crystal & symmetry & case & functional & result \\
\hline
Ga₂Al₁₁GeB₂N₁₆ & Fmm2 & - & rev-vdW-DF2 & calculated widest gap near the Fermi level 2.506 eV; calculated gap between filled and empty levels 0.000 eV \\
LaZnSi & P-6m2 & (11-20) surface, 4.2 Å film & r2SCAN+SOC & work function 3.36 eV \\
SrCa₂Te₃ & Immm & (0 0 1)-oriented surface, film thickness 13.6 Å & r²SCAN & ionization energy 4.61 eV \\
MnS₂ & P6₃mc & freestanding sheet, 2L & HSE & net moment 1.00 μB/atom \\